Calculated properties

According to r2SCAN+D3(BJ), WTaSe$_3$Te (#156) (+3% shear strain between [0001] and [1-100]) (remark: without LO-TO splitting) has a highest zone-center phonon frequency of 294 cm⁻¹.

At the DFT-HSE06 level, Al$_6$RhTi (#123) (remark: without LO-TO splitting) shows a highest zone-center phonon frequency of 368 cm⁻¹.

According to DFT-PBEsol, W$_2$InScO$_8$ (#164) (at 6 GPa) (remark: without LO-TO splitting) has a highest zone-center phonon frequency of 1035 cm⁻¹.

According to DFT-PBEsol, Al$_4$InN$_2$P$_3$ (#160) (+2% biaxial strain in the (10-10) plane) (remark: without LO-TO splitting) has a highest zone-center phonon frequency of 674 cm⁻¹.